Calculated properties

Q: What does r²SCAN+D3(BJ) give for VPt3Se6Te2 (space group P3m1) (ε = +2% along [11-20], all other strain components zero)?
A: The spin polarization around the Fermi energy is 45.21 %, the largest local spin magnetic moment μ_spin is 1.837 μ_B, the E(ε) − E(0) is 0.854 meV/atom and the σ_uniaxial (tensile > 0) is 2.647 GPa.

Q: What does PBEsol give for LaFe2Ga (space group P6_3/mmc) (remark: doubtful)?
A: The spin polarization around the Fermi energy is -20.77 %, the MCA energy (positive for easy-axis anisotropy) is 0.238 meV/atom and the magnetocrystalline anisotropy constant K (K > 0 for an easy axis) is 2.074 MJ/m³.

Task: estimate the PBEsol result for MnFeIr2Co2Pb2 (space group P-4m2).
Answer: spin polarization around the Fermi energy -55.59 % and largest local spin magnetic moment μ_spin 3.573 μ_B

Q: What does PBEsol give for Cr2Co3 (space group I4/mmm) (under 20 GPa pressure) (remark: doubtful)?
A: The spin polarization around the Fermi energy is -5.07 %.

Task: estimate the PBEsol result for MoCo3 (space group P4/mmm).
Answer: spin polarization around the Fermi energy -38.65 % and largest local spin magnetic moment μ_spin 1.729 μ_B

Q: What does MVS give for Y2Co6Al3B (space group P-6m2) (remark: doubtful)?
A: The spin polarization around the Fermi energy is -53.00 % and the largest local spin magnetic moment μ_spin is 0.856 μ_B.

Task: estimate the HSE06 result for TiFe6Ge4Si2 (space group P6/mmm) (ε = +3% along [1-100], all other strain components zero).
Answer: spin polarization around the Fermi energy 4.99 %

Q: What does PBEsol give for DyCu2Pb2 (space group I4/mmm)?
A: The spin polarization around the Fermi energy is -82.01 % and the largest local spin magnetic moment μ_spin is 4.472 μ_B.

Task: estimate the mBEEF result for MoReS4 (space group P-6m2).
Answer: spin polarization around the Fermi energy 28.84 % and largest local spin magnetic moment μ_spin 0.542 μ_B

Task: estimate the PBEsol result for Pd3Co2In2 (space group C2/m) (+3% biaxial (100) strain at constant perpendicular cell length).
Answer: spin polarization around the Fermi energy -54.44 %, largest local spin magnetic moment μ_spin 1.665 μ_B, E(ε) − E(0) 24.84 meV/atom and half-trace of the in-plane stress tensor (compression negative) 8.274 GPa

Task: estimate the r2SCAN result for Y3TiCo8 (space group R3m) (at 2.5 GPa) (remark: doubtful).
Answer: spin polarization around the Fermi energy -50.06 % and largest local spin magnetic moment μ_spin 1.501 μ_B

Task: estimate the PBEsol result for CeScNi2Bi2 (space group P-4m2).
Answer: spin polarization around the Fermi energy 76.51 % and largest local spin magnetic moment μ_spin 0.677 μ_B